Calculated properties

- Al(CH3)I on Al-terminated Al3Ta(110): optB88-vdW//rev-vdW-DF2 (remark: the same calculation in rev-vdW-DF2 missed its lab check) ΔE_form (ref. Al(s), CH4(g), HI(g), H2(g)) -1.59 eV
- one N atom replacing one O atom in amorphous In-Ga oxide (In:Ga atomic ratio 1:1), site: O, original coordination: 2 Ga (1.82, 2.01 Å) + 2 In (2.16, 2.20 Å), Fermi level: CBM, reference states: ½N2 and ½O2: HISS (remark: a learned potential made the glass; not checked against measurements, and a related check on crystals missed; one site in one model; includes a lasting rearrangement of the glass) E^f (q = -1) 4.03 eV
- Al(Me-amd) adsorbed on Ru(0001), Me-amd: N,N'-dimethylacetamidinate: r2SCAN+rVV10//rev-vdW-DF2 (remark: the same calculation in rev-vdW-DF2 missed its lab check) ΔE_form (ref. Al(s), CH4(g), NH3(g), H2(g)) 1.84 eV
- CHCCCHO on the (110) surface of molybdenum: r2SCAN+rVV10//rev-vdW-DF2 (remark: the same calculation in rev-vdW-DF2 missed its lab check) formation energy referenced to gas-phase CH4, H2O and H2 3.23 eV
- Cl_O in amorphous In-Ga-Zn-O (In:Ga:Zn = 5:1:6), O site, pre-defect bonds to In of 2.14/2.20/2.21 Å, E_F = E_C, vs. ½Cl2 and ½O2: HSE06 (relaxed in HSE06) (remark: a learned potential made the glass; not checked against measurements; one site in one model) E^f (q = +1) 0.98 eV
- CH3C(ads) on Si-terminated TiSi2(111), C54 phase: RPBE//rev-vdW-DF2 (remark: the same calculation in rev-vdW-DF2 missed its lab check) formation energy with CH4(g) and H2(g) as reference states 2.60 eV
- one added water molecule (whole or as two hydroxyls) in amorphous In-Ga oxide (In:Ga = 1:2), at a site beside a void where it rests at charge 0 as two hydroxyls, with O bonded to Ga at 1.97 Å, In at 2.20 Å, In at 2.64 Å, and O bonded to Ga at 1.90 Å, Ga at 1.97 Å, Fermi level at the conduction band minimum, against water vapour: HSE06 hybrid DFT (remark: a learned potential made the glass; not checked against measurements, and a related check on crystals missed; without dispersion; one site in one model) E^f (q = 0) -0.80 eV
- one F atom replacing one O atom in amorphous In-Zn oxide (In:Zn atomic ratio 1:2), site: O, original coordination: 2 Zn (2.02, 2.04 Å) + 2 In (2.09, 2.16 Å), Fermi level: CBM, reference states: ½F2 and ½O2: HSE06 (relaxed in HSE06) (remark: a learned potential made the glass; not checked against measurements; one site in one model) E^f (q = +1) -1.46 eV
- CH2CN adsorbed on the Ni/Si-terminated NiSi(111) surface: r2SCAN+rVV10//rev-vdW-DF2 (remark: the same calculation in rev-vdW-DF2 missed its lab check) formation energy referenced to gas-phase CH4, NH3 and H2 2.19 eV
- CH3N(C)CHCHN(CH2)CH2 adsorbed on Ni-terminated δ-Ni2Si(100) (axes b < a < c): rev-vdW-DF2 (remark: this method missed its lab check) formation energy referenced to gas-phase CH4, NH3 and H2 7.39 eV
- interstitial O in amorphous InGaZnO4 (cooled at 3 K/ps), at a site where it rests at charge 0 as a peroxide ion, with O bonded to Ga at 2.06 Å, In at 2.37 Å, In at 2.44 Å, and O bonded to Ga at 1.86 Å, In at 2.44 Å, Fermi level at the conduction band minimum, against ½O2: HISS (remark: a learned potential made the glass; not checked against measurements, and a related check on crystals missed; a single hole may be bound too weakly; one site in one model) E^f (q = -1) -0.16 eV
- atomic H adsorbed on Ir(111) precovered with 5.8 CO per nm², 1.03 nm² cell: rev-vdW-DF2 (remark: this method missed its lab check on clean surfaces) formation energy E_f with respect to gaseous H2 -0.41 eV, shift in adsorption energy vs. the clean surface (positive if weaker) 0.09 eV
- Ti(CH3CH(CH3)O)4(NH3) adsorbed on N/Ti-terminated TiN(100): rev-vdW-DF2 (remark: this method missed its lab check) formation energy with Ti(s), CH4(g), H2O(g), NH3(g) and H2(g) as reference species -0.17 eV
- interstitial O2 molecule in a-InGaZnO of composition In:Ga:Zn = 2:1:1, void-adjacent site, q = 0 geometry: triplet O2, no metal bond on one O, d(O–Zn) = 2.49 Å for the other, E_F = E_CBM, referenced to gas-phase O2: HISS (remark: a learned potential made the glass; not checked against measurements, and a related check on crystals missed; without dispersion; one site in one model) E^f (q = 0) 1.25 eV, E^f (q = -1) 0.40 eV
- SiCl2F* on Si-terminated HfSi(210) (cell axes b < c < a): r2SCAN+rVV10//rev-vdW-DF2 (remark: the same calculation in rev-vdW-DF2 missed its lab check) E_form using HF, SiH4, HCl and H2 gases as references -4.71 eV
- H_i near the SiO2/Si0.75Ge0.25(001) interface, Si0.75Ge0.25 coherently strained to Si, 2.0 Å into the amorphous SiO2 from interface 2, bonded to 1 O at charge +1, bonded to 1 H at charge -1, Fermi level at the VBM of Si0.75Ge0.25, against H2 molecules: HSE06 hybrid DFT (remark: one site in one model; the defect moves or rebonds away from this site; its depth differs with its charge; not checked against measurements) defect formation energy E_f for q = -1 1.98 eV